Calculated properties

PET-MAD-S 1.6 (machine-learned potential) predicts that a substitutional Ta impurity at the Ca site (11-fold site) in monoclinic CuCa₂Ge₂ (C2/m, no. 12) (1 in 12) has an energy of substitution of 2.3 eV. PET-OMAD-S (machine-learned potential) predicts that a substitutional I impurity at the Te site in kotulskite (PdTe) (1 in 16) has an energy of substitution of 0.5 eV. PET-OMAD-S (machine-learned potential) predicts that a substitutional Ti impurity at the Sc site (next to 4 Ag and 6 Ga) in monoclinic Ga₂AgSc₂ (C2/m, no. 12) (1 in 12) has an energy of substitution of 0.8 eV. r2SCAN predicts that a substitutional Zn impurity at the Ge site in CaGeO₃ perovskite (Pnma, no. 62) (1 in 8) has an energy of substitution of 4.3 eV. PBEsol gives a substitutional Cu impurity at the Mg site in rhombohedral Ti₂MgCaO₆ (R3, no. 146) (1 in 4) an energy of substitution of 5.2 eV. r2SCAN+D3(BJ) gives a substitutional P impurity at the Se site (2-fold site) in monoclinic PtTeSe₄ (C2/m, no. 12) (1 in 24) (remark: doubtful: it includes the strain energy of another functional's geometry) an energy of substitution of 0.4 eV. PBEsol predicts that N substituting for O (14-fold site) in Ba3GaO5 (I4/mcm) (1 in 20) has an energy of substitution of 4.9 eV. HSE06 predicts that a substitutional Fe impurity at the Mg site in double perovskite La₂MgGeO₆ (1 in 4) has an energy of substitution of 2.7 eV. PBEsol predicts that a substitutional Na impurity at the K site in tetragonal Mg₂KRbH₆ (P4/mmm, no. 123) (1 in 4) has an energy of substitution of 0.5 eV. PBEsol predicts that La substituting for Y in Y2Si2O7 (P21/m) (1 in 8) (remark: doubtful: the cell isn't fully relaxed) has an energy of substitution of 0.4 eV. BEEF-vdW predicts that a substitutional Ta impurity at the Hf site in L21 AlCo₂Hf (1 in 8) (remark: doubtful: it includes the strain energy of another functional's geometry) has an energy of substitution of 0.3 eV. HSE06 gives a substitutional Sn impurity at the Pt site in L11 CuPt (R3̄m, no. 166) (1 in 16) an energy of substitution of -0.1 eV. r2SCAN+D3(BJ) gives a substitutional Lu impurity at the Hf site (site 2 of 4) in trigonal Hf₄S₃Se₄Te (P3m1, no. 156) (1 in 12) an energy of substitution of 0.0 eV. PET-OMat-S+D3(BJ) (machine-learned potential) predicts that a substitutional Sc impurity at the Hf site in monoclinic HfS₃ (P2₁/m, no. 11) (1 in 8) has an energy of substitution of 0.5 eV. r2SCAN gives a substitutional Si impurity at the Al site in monoclinic AlZnTi₃ (C2/c, no. 15) (1 in 6) an energy of substitution of -0.4 eV. MACE-MPA-0 (machine-learned potential) predicts that In substituting for Al in AgCuAl2S4 (I-42m) (1 in 8) has an energy of substitution of 1.2 eV.